Compound; System; Method; Remark; Result
Ru(0001), with a quarter layer of O in hcp hollows (2×2); "surface Ru atom (bonded to 9 Ru, and to F of the adsorbate; 1.2 Å below the adsorbate-free surface's top heavy atom) beside intact adsorbed HF, coverage 0.99 per nm²"; r2SCAN ΔSCF on r2SCAN+rVV10 geometries; its lab check passed, but had no case like this; "core-level Ru 3d5/2 binding energy (from the Fermi level, calibrated to one measured line) 279.60 eV; core-level Ru 3d5/2 binding-energy shift (relative to the substrate's own line) -0.40 eV; initial-state part of the Ru 3d5/2 shift (relative to the substrate's own line) -0.35 eV; final-state (screening) part of the Ru 3d5/2 shift (relative to the substrate's own line) -0.05 eV"
clean (110) surface of RuAl; "surface Ru atom (bonded to 6 Al and 4 Ru, and to Si of the adsorbate; 0.1 Å above the adsorbate-free surface's top heavy atom; one of 2 alike) beside intact adsorbed SiCl2, 1.00 nm⁻² coverage"; RPBE ΔSCF on r2SCAN+rVV10 geometries; "its lab check passed, but had no case like this; its calibration, in a metal, may not carry over; at best metastable, as a reacted form is lower"; core-level Ru 3d5/2 binding energy (from the Fermi level, calibrated to one measured line) 278.81 eV